DFT results

With DD-r²SCANH with spin-orbit coupling, we obtain for RbBaScBr6 in #4 a theoretical band gap E_g of 5.96 eV.
With HSE06, we obtain for S3BrCl in #7 a theoretical band gap E_g of 2.72 eV.
Calculations on ThGaH in #63 with r²SCAN+rVV10 yield a theoretical band gap E_g of 0.00 eV.
With HSE06, we obtain for AgReO4 in #62 a theoretical band gap E_g of 4.40 eV.
With DD-r²SCANH with spin-orbit coupling, we obtain for Ba3Sc2H2O5 in #139 a theoretical band gap E_g of 5.85 eV.
Calculations on K2NaSbSe4 in #121 with HSE06 yield a theoretical band gap E_g of 2.27 eV.
Calculations on SrBe2N2 in #140 with HSE06 yield a theoretical band gap E_g of 3.06 eV.
With HSE06, we obtain for K2Zn(N3)4 in #121 a theoretical band gap E_g of 5.11 eV.
Calculations on ThCuPO in #129 with HSE06 yield a theoretical band gap E_g of 0.00 eV.
With HSE06, we obtain for Li2Tl2SiO4 in C2 a theoretical band gap E_g of 3.66 eV.
With HSE06, we obtain for KNaAu2H6 in #67 a theoretical band gap E_g of 1.74 eV.
With DD-r²SCANH, we obtain for LiN3 in #12 a theoretical band gap E_g of 6.83 eV.
With HSE06, we obtain for CuHfTaS5 in #11 a theoretical band gap E_g of 0.81 eV.
Calculations on BaGaSiH in #156 with G0W0 with spin-orbit coupling yield a theoretical band gap E_g of 1.07 eV.
Calculations on tetragonal BaCN2 with r²SCAN+rVV10 yield a theoretical band gap E_g of 3.02 eV.
Calculations on HfOsBe2 in #225 with r2SCAN yield a theoretical band gap E_g of 0.00 eV.